We ran a collision-limit estimate on r2SCAN-D4//PBE0-D3(BJ) on the gas-phase reaction PbEt4 → PbEt3 + Et (remark: not checked against measurements) and found that its log10(k∞,max/s⁻¹) at 200 °C is -0.6, its log10(k∞,max/s⁻¹) at 300 °C is 2.9 and its log10(k∞,max/s⁻¹) at 400 °C is 5.4.